Computed values

When trigonal thallium aluminum molybdate(10-10) [P-3m1, no. 164] (thickness t = 4.8 Å) is calculated with DFT (r2SCAN), the nearest-neighbor distance averaged over all atoms is 1.788 Å, the extent of the slab's atomic coordinates along the surface normal is 3.619 Å and the shortest interatomic distance is 1.708 Å.
We ran hybrid DFT (HSE06) on the (0001) surface of CdO [P63/m] (7.4 Å film) and found that its nearest-neighbor distance averaged over all atoms is 2.095 Å, its extent of the slab's atomic coordinates along the surface normal is 5.611 Å and its shortest interatomic distance is 2.068 Å.
When a thin (100)-oriented layer of NbTi2C (roughly 10 angstroms thick, using the ordered phase's crystallographic axes, outermost titanium atoms replaced by chromium) is calculated with DFT (PBEsol), the nearest-neighbor distance averaged over all atoms is 2.201 Å, the vertical distance between the top and bottom atoms is 7.681 Å and the distance from a substituent to the closest unsubstituted atom of the slab is 1.964 Å.
When the (110) surface of Zr2NbRh [P4/mmm] (9.3 Å film) is calculated with DFT (r2SCAN), the nearest-neighbor distance averaged over all atoms is 2.769 Å, the extent of the slab's atomic coordinates along the surface normal is 7.146 Å and the shortest interatomic distance is 2.696 Å.